DFT results

RPBE run on SrPtSn (101) surface (space group Pnma) finished: DFT-RPBE adsorption energy E_ads of N = 0.82 eV
r²SCAN run on SrCdAl₃ (100) surface (space group I4mm) finished: work function = 3.6 eV